## MnCdAl₄O₈ (space group F4̄3m)
DFT-PBEsol results
cell volume per atom: 10.2 Å3/atom